Ba2HfMnO6 [Fm-3m] was studied in DFT-PBEsol (remark: not the ground state), where its lowest q = 0 optical phonon frequency ν_opt (minus sign if imaginary) equals 128.5 1/cm.

Within DFT-r2SCAN, In3AlSb3As [Cm] (-1.5% uniaxial strain along [100], other dimensions held) is found to have a lowest q = 0 optical phonon frequency ν_opt (minus sign if imaginary) of 47.01 1/cm.

Within DFT (LDA), BaZrP2O8 [P-3m1] is found to have a volume per atom of 14.5 Å3/atom.

BeGeN2 [I-42d] (+0.8% biaxial strain in the (100) plane) was studied in DFT (LDA), where its volume per atom equals 9.2 Å3/atom.

Within SevenNet-l3i5 (machine-learned potential), Co2AuAgSr2Si4 [C222] is found to have a Voigt–Reuss–Hill shear modulus of 31.62 GPa, a Young's modulus (Voigt–Reuss–Hill average) of 84.45 GPa, a polycrystalline Poisson's ratio ν (Hill average) of 0.336, a vL (polycrystal) of 4.452 km/s, an aggregate shear-wave velocity VS of 2.215 km/s and a Debye temperature from elastic constants of 280.8 K.

Zn4Cd2SeS5 [P1] was studied in Stillinger-Weber (force field), where its bulk modulus B equals 73 GPa.

ordered Ca0.5Sr1.5Zn [P4mm] was studied in DFT-r2SCAN, where its volume per atom equals 35.4 Å3/atom.

Within DFT-r2SCAN, TlAlCu2Se4 [I-4] is found to have a ρ of 5.932 g/cm3, an average distance from each atom to its closest neighbor of 2.451 Å, an a of 5.735 Å, a lattice constant c of 11.48 Å and a mean bond length between the Tl site and its 4 nearest neighbours of 2.696 Å.